Simulation summary

ErGa6 (P4/nbm)
functional: r2SCAN
ε″ (interband, 3 eV): 29
ε″ (interband, 5 eV): 6.0

Ba7BiSb2O2 (I4/mmm)
functional: r2SCAN+rVV10
ε″ (interband, 3 eV): 9.0
ε″ (interband, 5 eV): 5.4

La2Zn5Al3 (P-4m2)
functional: r2SCAN
ε″ (interband, 0.5 eV): 55
ε″ (interband, 0.75 eV): 27
ε″ (interband, 1 eV): 24
ε″ (interband, 1.25 eV): 31
ε″ (interband, 1.5 eV): 33
ε″ (interband, 2 eV): 25

LiScPdIn (F-43m)
functional: r2SCAN
ε″ (interband, 3 eV): 16
ε″ (interband, 5 eV): 11

inverse perovskite Yb3SnO
functional: r2SCAN
ε″ (interband, 3 eV): 11
ε″ (interband, 5 eV): 7.6

Sr2Pt4Bi3Sb (P-4m2)
functional: r2SCAN+rVV10
ε″ (interband, 3 eV): 9.5
ε″ (interband, 5 eV): 8.0

Zr4Rh5Ir (C2/m)
functional: r2SCAN
ε″ (interband, 3 eV): 21
ε″ (interband, 5 eV): 15

tin ditelluride (SnTe2) (P2_1/m)
functional: r2SCAN+rVV10
ε″ (interband, 3 eV): 13
ε″ (interband, 5 eV): 7.0

Y8CAs3Te3 (R-3m)
functional: r2SCAN+rVV10
ε″ (interband, 0.5 eV): 16
ε″ (interband, 0.75 eV): 3.7
ε″ (interband, 1 eV): 5.1
ε″ (interband, 1.25 eV): 5.5
ε″ (interband, 1.5 eV): 5.6
ε″ (interband, 2 eV): 4.2

Ti2AlC MAX phase (P63/mmc)
functional: r2SCAN
ε″ (interband, 3 eV): 15
ε″ (interband, 5 eV): 11

NbVMo3 (Cmcm)
functional: r2SCAN
ε″ (interband, 3 eV): 20
ε″ (interband, 5 eV): 17

Zr6RhBi (Pm-3)
functional: r2SCAN
ε″ (interband, 0.5 eV): 85
ε″ (interband, 0.75 eV): 57
ε″ (interband, 1 eV): 50
ε″ (interband, 1.25 eV): 50
ε″ (interband, 1.5 eV): 54
ε″ (interband, 2 eV): 25

MgIrCuZn (Pmmm)
functional: r2SCAN
ε″ (interband, 3 eV): 14
ε″ (interband, 5 eV): 7.0

Sr6Ag5 (Immm)
functional: r2SCAN
ε″ (interband, 0.5 eV): 69
ε″ (interband, 0.75 eV): 30
ε″ (interband, 1 eV): 16
ε″ (interband, 1.25 eV): 11
ε″ (interband, 1.5 eV): 7.4
ε″ (interband, 2 eV): 6.0

CaIn4Ga2 (P4/nbm)
functional: r2SCAN
ε″ (interband, 0.5 eV): 37
ε″ (interband, 0.75 eV): 26
ε″ (interband, 1 eV): 39
ε″ (interband, 1.25 eV): 38
ε″ (interband, 1.5 eV): 38
ε″ (interband, 2 eV): 37

LaPt3Ge (I4mm)
functional: r2SCAN
ε″ (interband, 0.5 eV): 46
ε″ (interband, 0.75 eV): 41
ε″ (interband, 1 eV): 38
ε″ (interband, 1.25 eV): 37
ε″ (interband, 1.5 eV): 27
ε″ (interband, 2 eV): 19